step in which adsorbed CH3C(CH)O and adsorbed O react to give adsorbed CH3C(C)O and adsorbed OH on Ru(10-15) by r2SCAN+rVV10//rev-vdW-DF2 (remark: not checked against measurements) => reaction energy at infinite separation of the adsorbed species -0.48 eV